First-principles data

crystal & case & functional & remark & result \\
\hline
aqueous cleavage of the Ge-N bond of Ge(OH)3-NHGeH3 (a cluster model of germanium oxynitride) by water & +3 explicit H2O, pure H2O, associative, not the lowest path found & LC-ωPBE-D3(BJ)/SMD//B3LYP-D4 & this method missed its lab check & Gibbs free energy barrier at 25 °C (largest rise from the reactants or any preceding minimum) 61.2 kJ/mol \\
SiGe etching by aqueous OH⁻ plus N(CH$_3$)$_4$⁺ (cluster Ge(SiH$_3$)$_3$-SiH$_3$, Ge-Si bond broken) & 3 extra explicit H2O, [preassociated etchant] = 1 M, direct route, no adduct & PBE0-D3(BJ)/SMD//B3LYP-D4 & this method missed its lab check; ωB97M-V's barriers for Ge and SiGe are far above those from measured etch rates & Gibbs free energy barrier at 25 °C (largest rise from the reactants or any preceding minimum) 124.6 kJ/mol; decadic logarithm of the Eyring–Polanyi rate per bond in s⁻¹ at 25 °C with the pre-formed etchant complex at 1 mol dm⁻³ -9.0 \\
wet-etch step in which aqueous NH$_2$O⁻ cleaves the SiC or SiCO model cluster Si(OH)$_2$F-CH$_2$SiH$_3$ at the Si-C bond & 3 further explicit waters, etchant at 1 mol/L, a second alternative to the lowest path found, direct path with no adduct & ωB97M-V/SMD//B3LYP-D4 & this method missed its lab check & Gibbs free energy barrier at 25 °C (largest rise from the reactants or any preceding minimum) 146.8 kJ/mol \\
reaction of H$_3$O⁺(aq) with the GeO model cluster Ge(OH)-OGeOH that hydrolyzes the Ge–O bond & 3 additional H2O treated explicitly, etchant at 1 mol dm⁻³, associative route as a second alternative to the lowest found & ωB97M-V/SMD//B3LYP-D4 & this method missed its lab check & Gibbs free energy barrier at 25 °C (largest rise from the reactants or any preceding minimum) 29.5 kJ/mol \\
aqueous-phase HF$_2$⁻ attack cleaving the Mo–N linkage of the MoO$_2$(OH)-NHMoO$_2$OH cluster representing an oxidized molybdenum nitride surface & 3 additional explicit waters, etchant concentration 1 mol L⁻¹, via initial coordination of the entering ligand to the metal, not the lowest route located & ωB97M-V/SMD//B3LYP-D4 & this method missed its lab check; the metal has fewer neighbors than in many solids, so may react far more easily than its film; the metal may hold too few waters; ωB97M-V's barriers on metals are below measured ones; forms with a further bridge, which can be much lower, were left out & Gibbs free energy barrier at 25 °C (largest rise from the reactants or any preceding minimum) 36.5 kJ/mol \\
aqueous reaction of water with Si(NHSiH$_3$)$_3$-NH$_2$ (a model cluster for silicon nitride) that breaks the Si–N bond with the help of H$_2$PO$_4$⁻ & 3 additional explicit water molecules, 1 M etchant, associative mechanism & ωB97M-V/SMD//B3LYP-D4 & this method missed its lab check; another of the molecules may react from a side branch more easily; ωB97M-V's Si-N barriers are far below those from measured etch rates & Gibbs free energy barrier at 25 °C (largest rise from the reactants or any preceding minimum) 47.0 kJ/mol; decadic logarithm of the Eyring–Polanyi rate per bond in s⁻¹ at 25 °C with etchant at 1 mol dm⁻³ 4.6 \\
the aqueous oxidation of the Ge-H bond of GeH3-H by H2O2 with HCl & 3 further explicit waters, etchant at 1 mol/L, its parts already together, one-step oxidation & r²SCAN-D4/SMD//B3LYP-D4 & this method missed its lab check; B3LYP-D4 and ωB97M-V disagree, so the saddle may be misplaced; ωB97M-V's barriers for Ge and SiGe are far above those from measured etch rates & Gibbs free energy barrier at 25 °C (largest rise from the reactants or any preceding minimum) 77.5 kJ/mol; decadic logarithm of the Eyring–Polanyi rate per bond in s⁻¹ at 25 °C with the pre-formed etchant complex at 1 mol dm⁻³ -0.8 \\
reaction of H$_3$O⁺(aq) with the SiO$_2$ model cluster Si(OH)$_2$F-OSi(OH)$_3$ that hydrolyzes the Si–O bond & no added explicit waters, c(etchant) = 1 mol dm⁻³, via an associative pathway & ωB97M-V/SMD//B3LYP-D4 & this method missed its lab check; with so few waters the barrier may be far off & Gibbs free energy barrier at 25 °C (largest rise from the reactants or any preceding minimum) 92.1 kJ/mol; decadic logarithm of the Eyring–Polanyi rate per bond in s⁻¹ at 25 °C with etchant at 1 mol dm⁻³ -3.3; common logarithm of the per-bond second-order rate constant k$_2$ in L mol⁻¹ s⁻¹ (Eyring theory, 25 °C, infinite dilution) -2.2 \\
Ti-N bond breaking by aqueous HF etchant on surface-oxidized Ti nitride (surface cluster model TiF$_3$-NH$_2$) & extra explicit waters: 3, etchant: 1 M, path: new group binds to the metal first & DLPNO-CCSD(T)/CBS//B3LYP-D4 plus ωB97M-V/SMD solvation & this method missed its lab check; the metal has fewer neighbors than in many solids, so may react far more easily than its film; the metal may hold too few waters; ωB97M-V's barriers on metals are below measured ones & Gibbs free energy barrier at 25 °C (largest rise from the reactants or any preceding minimum) 69.2 kJ/mol; decadic logarithm of the Eyring–Polanyi rate per bond in s⁻¹ at 25 °C with etchant at 1 mol dm⁻³ 0.7 \\
cleavage of the B–O bond in the borosilicate glass model cluster B(OH)$_2$-OSi(OH)$_3$ by aqueous HF & plus 2 explicit H2O, etchant conc. 1 M, proceeding associatively on a path other than the lowest found & DLPNO-CCSD(T)/CBS//B3LYP-D4 plus ωB97M-V/SMD solvation & this method missed its lab check & Gibbs free energy barrier at 25 °C (largest rise from the reactants or any preceding minimum) 70.4 kJ/mol \\
the aqueous oxidation of the Si-Si bond of Si(OH)3-SiH2F (a cluster model of silicon) by HO2⁻ & 3 further explicit waters, etchant at 1 mol/L, multistep oxidation & LC-ωPBE-D3(BJ)/SMD//B3LYP-D4 & this method missed its lab check & Gibbs free energy barrier at 25 °C (largest rise from the reactants or any preceding minimum) 49.5 kJ/mol; decadic logarithm of the Eyring–Polanyi rate per bond in s⁻¹ at 25 °C with etchant at 1 mol dm⁻³ 4.1 \\
the aqueous oxidation of the Ge-Si bond of Ge(SiH3)2(OH)-SiH3 (a cluster model of SiGe) by H2O2 with NH3 & 3 further explicit waters, etchant at 1 mol/L, its parts already together, multistep oxidation & r²SCAN-D4/SMD//B3LYP-D4 & this method missed its lab check; ωB97M-V's barriers for Ge and SiGe are far above those from measured etch rates & Gibbs free energy barrier at 25 °C (largest rise from the reactants or any preceding minimum) 37.7 kJ/mol; decadic logarithm of the Eyring–Polanyi rate per bond in s⁻¹ at 25 °C with the pre-formed etchant complex at 1 mol dm⁻³ 6.2 \\
reaction in water of the OH⁻ anion with the silicon nitride model compound SiF$_3$-NHSiF$_3$ to break the Si–N bond & plus 3 explicit H2O, etchant conc. 1 M, proceeding associatively on a path other than the lowest found & LC-ωPBE-D3(BJ)/SMD//B3LYP-D4 & this method missed its lab check; ωB97M-V's Si-N barriers are far below those from measured etch rates & Gibbs free energy barrier at 25 °C (largest rise from the reactants or any preceding minimum) 80.3 kJ/mol \\
oxidation of SiF$_3$-H at the Si-H bond by aqueous H$_2$O$_2$ in the presence of HCl & multi-step oxidation pathway, 3 extra explicit waters, 1 mol L⁻¹ pre-associated etchant & LC-ωPBE-D3(BJ)/SMD//B3LYP-D4 & this method missed its lab check & Gibbs free energy barrier at 25 °C (largest rise from the reactants or any preceding minimum) 111.5 kJ/mol; decadic logarithm of the Eyring–Polanyi rate per bond in s⁻¹ at 25 °C with the pre-formed etchant complex at 1 mol dm⁻³ -6.7 \\
aqueous cleavage of the B-O bond of [BF3-OH]⁻ by HF with H3O⁺ & 3 extra explicit H2O, [preassociated etchant] = 1 M, direct route, no adduct & DLPNO-CCSD(T)/CBS//B3LYP-D4 plus ωB97M-V/SMD solvation & this method missed its lab check & Gibbs free energy barrier at 25 °C (largest rise from the reactants or any preceding minimum) 77.7 kJ/mol; decadic logarithm of the Eyring–Polanyi rate per bond in s⁻¹ at 25 °C with the pre-formed etchant complex at 1 mol dm⁻³ -0.8 \\
aq. HO$_2$⁻ oxidation of Si(SiH$_3$)(OH)$_2$-SiH$_3$ (Si-Si bond, Si cluster model) & no further explicit waters, etchant at 1 mol/L, an alternative to the lowest path found, multistep oxidation & DLPNO-CCSD(T)/CBS//B3LYP-D4 plus ωB97M-V/SMD solvation & this method missed its lab check; with so few waters the barrier may be far off & Gibbs free energy barrier at 25 °C (largest rise from the reactants or any preceding minimum) 35.6 kJ/mol \\
aqueous H$_3$PO$_4$ etching of the Ge-O bond in a Ge(GeH$_3$)$_3$-OGeH$_3$ cluster modelling native germanium oxide & explicit solvation by 3 further H2O, 1 mol dm⁻³ etchant, direct mechanism involving no adduct, as an alternative to the lowest route found & ωB97M-V/C-PCM//B3LYP-D4 & this method missed its lab check & Gibbs free energy barrier at 25 °C (largest rise from the reactants or any preceding minimum) 80.7 kJ/mol \\
the aqueous cleavage of the Si-Cl bond of Si(SiH3)3-Cl (a cluster model of silicon after a halogen's etch) by NH3 & 3 further explicit waters, etchant at 1 mol/L, associative path & PBE0-D3(BJ)/SMD//B3LYP-D4 & this method missed its lab check; rough, as its top isn't a saddle & Gibbs free energy barrier at 25 °C (largest rise from the reactants or any preceding minimum) 44.3 kJ/mol; decadic logarithm of the Eyring–Polanyi rate per bond in s⁻¹ at 25 °C with etchant at 1 mol dm⁻³ 5.0 \\
the aqueous cleavage of the Ge-Ge bond of Ge(OGeH3)(GeH3)2-GeH3 (a cluster model of germanium under its native oxide) by HF & 3 further explicit waters, etchant at 1 mol/L, direct path with no adduct & PBE0-D3(BJ)/SMD//B3LYP-D4 & this method missed its lab check; ωB97M-V's barriers for Ge and SiGe are far above those from measured etch rates & Gibbs free energy barrier at 25 °C (largest rise from the reactants or any preceding minimum) 142.5 kJ/mol; decadic logarithm of the Eyring–Polanyi rate per bond in s⁻¹ at 25 °C with etchant at 1 mol dm⁻³ -12.2 \\
the aqueous oxidation of the Si-H bond of SiH3-H by H2O2 with HF & 3 further explicit waters, etchant at 1 mol/L, its parts already together, an alternative to the lowest path found, multistep oxidation & r²SCAN-D4/SMD//B3LYP-D4 & this method missed its lab check & Gibbs free energy barrier at 25 °C (largest rise from the reactants or any preceding minimum) 104.1 kJ/mol \\
Si–Si bond oxidation by H$_2$SO$_5$ in water at a SiH(OH)-Si edge site of the H-capped Si10 cage cluster modeling Si(100) & 3 explicit H2O added, c(etchant) = 1 mol/L, etchant parts already associated, alternative path other than the lowest, one-step oxidation & ωB97M-V/C-PCM//B3LYP-D4 & this method missed its lab check & Gibbs free energy barrier at 25 °C (largest rise from the reactants or any preceding minimum) 111.0 kJ/mol \\
Zr-O bond scission of ZrF$_3$-OSi(OH)$_3$ by water in aqueous solution, as a cluster model of Zr silicate & hydrolysis pathway, in pure water, 3 extra water molecules treated explicitly & ωB97M-V/SMD//B3LYP-D4 & this method missed its lab check; the metal has fewer neighbors than in many solids, so may react far more easily than its film; the metal may hold too few waters; ωB97M-V's barriers on metals are below measured ones; forms with a further bridge, which can be much lower, were left out & Gibbs free energy barrier at 25 °C (largest rise from the reactants or any preceding minimum) 52.9 kJ/mol; log10(k$_{Eyring}$/s⁻¹) per bond at 25 °C in pure water 3.5 \\
cleavage of the Ge–O bond by aqueous OH⁻ in the Ge(OH)-OGeOH cluster model of GeO & 3 additional explicit water molecules, 1 M etchant, associative mechanism & r²SCAN-D4/SMD//B3LYP-D4 & this method missed its lab check & Gibbs free energy barrier at 25 °C (largest rise from the reactants or any preceding minimum) 69.9 kJ/mol; decadic logarithm of the Eyring–Polanyi rate per bond in s⁻¹ at 25 °C with etchant at 1 mol dm⁻³ 0.6 \\
cleavage of the Si-P bond of Si(OH)$_3$-PH$_2$ by water in aqueous solution, with phosphorus-doped silicon represented by this cluster & neat H₂O, 3 added explicit H₂O, direct route other than the lowest-lying one located, no intermediate adduct & PBE0-D3(BJ)/SMD//B3LYP-D4 & this method missed its lab check & Gibbs free energy barrier at 25 °C (largest rise from the reactants or any preceding minimum) 93.0 kJ/mol \\
reaction in water of the H$_2$F$_3$⁻ anion with the silicon nitride model compound Si(OH)$_2$F-NHSiH$_3$ to break the Si–N bond & 3 additional explicit water molecules, 1 M etchant, associative mechanism & r²SCAN-D4/SMD//B3LYP-D4 & this method missed its lab check; ωB97M-V's Si-N barriers are far below those from measured etch rates & Gibbs free energy barrier at 25 °C (largest rise from the reactants or any preceding minimum) 43.1 kJ/mol; decadic logarithm of the Eyring–Polanyi rate per bond in s⁻¹ at 25 °C with etchant at 1 mol dm⁻³ 5.2 \\
wet-etch step in which HF in water breaks the SiH$_2$-Si bond on a Si(100)-like edge of the H-capped Si10 cage & 3 additional explicit water molecules, 1 M etchant, associative mechanism & ωB97M-V/C-PCM//B3LYP-D4 & this method missed its lab check; rough, as its top isn't a saddle & Gibbs free energy barrier at 25 °C (largest rise from the reactants or any preceding minimum) 116.4 kJ/mol; decadic logarithm of the Eyring–Polanyi rate per bond in s⁻¹ at 25 °C with etchant at 1 mol dm⁻³ -7.6 \\
the aqueous cleavage of the Si-Si bond of SiH(SiH3)2-SiH3 (a cluster model of silicon) by OH⁻ & 6 further explicit waters, etchant at 1 mol/L, associative path & LC-ωPBE-D3(BJ)/SMD//B3LYP-D4 & this method missed its lab check & Gibbs free energy barrier at 25 °C (largest rise from the reactants or any preceding minimum) 77.3 kJ/mol; decadic logarithm of the Eyring–Polanyi rate per bond in s⁻¹ at 25 °C with etchant at 1 mol dm⁻³ -0.8 \\
the aqueous oxidation of the Ge-Ge bond of GeH2(GeH3)-GeH3 (a cluster model of germanium) by HO2⁻ & 4 further explicit waters, etchant at 1 mol/L, one-step oxidation & r²SCAN-D4/SMD//B3LYP-D4 & this method missed its lab check; ωB97M-V's barriers for Ge and SiGe are far above those from measured etch rates & Gibbs free energy barrier at 25 °C (largest rise from the reactants or any preceding minimum) 82.9 kJ/mol; decadic logarithm of the Eyring–Polanyi rate per bond in s⁻¹ at 25 °C with etchant at 1 mol dm⁻³ -1.7 \\
cleavage of the Ti–O bond by aqueous HF$_2$⁻ in the TiF$_3$-OTi(OH)$_3$ cluster model of TiO$_2$ & extra explicit waters: 3, etchant: 1 M, path: new group binds to the metal first & r²SCAN-D4/SMD//B3LYP-D4 & this method missed its lab check; the metal has fewer neighbors than in many solids, so may react far more easily than its film; the metal may hold too few waters; ωB97M-V's barriers on metals are below measured ones; forms with a further bridge, which can be much lower, were left out & Gibbs free energy barrier at 25 °C (largest rise from the reactants or any preceding minimum) 61.5 kJ/mol; decadic logarithm of the Eyring–Polanyi rate per bond in s⁻¹ at 25 °C with etchant at 1 mol dm⁻³ 2.0 \\
OH⁻-induced Si–O bond scission in Si(CH$_3$)(OH)$_2$–OSiH$_3$ (low-k OSG cluster model) in aqueous solution & 2 additional explicit water molecules, 1 M etchant, associative mechanism & LC-ωPBE-D3(BJ)/SMD//B3LYP-D4 & this method missed its lab check & Gibbs free energy barrier at 25 °C (largest rise from the reactants or any preceding minimum) 58.9 kJ/mol; decadic logarithm of the Eyring–Polanyi rate per bond in s⁻¹ at 25 °C with etchant at 1 mol dm⁻³ 2.5 \\
aqueous cleavage of the Si-O bond of Si(OH)3-OAs(OH)2 (a cluster model of arsenic-doped oxide) by HF with H3PO4 & associative reaction path, 1 M etchant as a preformed complex, 3 added explicit waters & r²SCAN-D4/SMD//B3LYP-D4 & this method missed its lab check & Gibbs free energy barrier at 25 °C (largest rise from the reactants or any preceding minimum) 39.6 kJ/mol; decadic logarithm of the Eyring–Polanyi rate per bond in s⁻¹ at 25 °C with the pre-formed etchant complex at 1 mol dm⁻³ 5.9 \\
the aqueous oxidation of the Si-Si bond of SiF-Si at a corner of a ten-atom cage cut from silicon and capped with H, as on a (111) face (a cluster model of silicon) by peracetic acid with HF & 3 further explicit waters, etchant at 1 mol/L, its parts already together, multistep oxidation & LC-ωPBE-D3(BJ)/SMD//B3LYP-D4 & this method missed its lab check & Gibbs free energy barrier at 25 °C (largest rise from the reactants or any preceding minimum) 102.2 kJ/mol; decadic logarithm of the Eyring–Polanyi rate per bond in s⁻¹ at 25 °C with the pre-formed etchant complex at 1 mol dm⁻³ -5.1 \\